When a polar o-phase (Pca21) HfO<sub>2</sub> (010) film with 4 layers of metal ions and vacuum on both sides (polar axis ∥ c, surface O-to-F exchange (2 F per O) at a coverage of 2 exchanged O per 26 Å² on each face) is calculated with r2SCAN+rVV10 (remark: not checked against measurements; it may have no barrier to the lower form; only metastable), the surface stress along the cell's 5.04 Å edge (positive if tensile) is -0.05 N/m, the surface stress perpendicular to the cell's 5.04 Å edge (positive if tensile) is 1.22 N/m and the magnitude of the shear surface stress along the cell's 5.04 Å edge is 0.96 N/m.